DFT results

NaYZnCl₆ (P-31c, no. 163) | r2SCAN+rVV10 | calculated smallest direct band-gap energy E_g,dir 5.00 eV
Cs₂Rb₂RhO₄ (C2/m, no. 12) | HSE06 | calculated smallest direct band-gap energy E_g,dir 2.48 eV